First-principles data

OV (q = 0) in 3C-SiC with strain components (+0.2%, +0.2%, −1%) by r2SCAN => zero-phonon line 1.419 eV, radiative lifetime τ_rad 22.2 ns, Stark difference dipole along z -1.47 D
negative NV centre in a diamond crystal under (−0.3, −0.3, +1) percent strain by r2SCAN => zero-phonon line 2.127 eV, electron–phonon coupling strength (Huang–Rhys factor S) 2.59, radiative lifetime τ_rad 18.9 ns, Stark difference dipole along z 2.54 D